MnFeO₄ [Cmmm, orthorhombic]
functional: r2SCAN+U
magnetic moment: 0.00 Bohr magnetons per atom

Cd2HfF8 [I-42m]
functional: r2SCAN+rVV10
magnetic moment: 0.00 Bohr magnetons per atom

EuPt₂Al₂ [Fmmm, orthorhombic]
functional: r²SCAN
magnetic moment: 1.42 Bohr magnetons per atom

VRu₂Pd [P6₃/mmc, hexagonal]
functional: r²SCAN
remark: the magnetic order is undecided
magnetic moment: 0.09 Bohr magnetons per atom